Calculated properties

## the reaction Ru(acac)2(CO)2* → Ru(CH3C(O)CHC(CH2)O)(acac)(CO)2* + H* on Ru(10-15) precovered with 5.9 CO per nm², 1.69 nm² cell, acac: acetylacetonate
harmonic transition-state theory on rev-vdW-DF2 results
remark: this method missed its lab check on clean surfaces' barriers; any barrier to entering the layer is left out; may be too fast, as any rise to the separated fragments isn't counted
log₁₀ of the reaction probability per gas-surface collision at 300 °C, without blocking by the layer: 0.0